Computed values

[DFT (PBE)] GdH3O3 (P6_3/m), under biaxial strain of -0.5% in the (0001) plane: maximum atom-resolved spin moment = 6.792 μB, E(ε) − E(0) = 0.281 meV atom⁻¹, average in-plane stress (tensile positive) = -0.518 GPa
[DFT-LDA] CuCdZn4O6 (R3): maximum atom-resolved spin moment = 0.534 μB
[DFT (PBE)] Mn2PBr (R-3m), at the lattice parameters of Mn2PCl: maximum atom-resolved spin moment = 3.652 μB
[r2SCAN meta-GGA] V2Ni3P2O14 (P-1): maximum atom-resolved spin moment = 1.410 μB
[DFT (PBE)] NbTi3O8 (C2/m), ε = +2.4% along [100], all other strain components zero: maximum atom-resolved spin moment = 0.118 μB, E(ε) − E(0) = 4.825 meV atom⁻¹, uniaxial stress (tension positive) = 5.994 GPa
[r2SCAN meta-GGA] Ba3Cr2O8 (R-3m): maximum atom-resolved spin moment = 0.996 μB
[PBE+U] CaCoF4 (C2/c): maximum atom-resolved spin moment = 2.790 μB
[rSCAN] Mn2SeSO8 (Amm2), magnetic moments reversed on every other (100) plane: maximum atom-resolved spin moment = 4.457 μB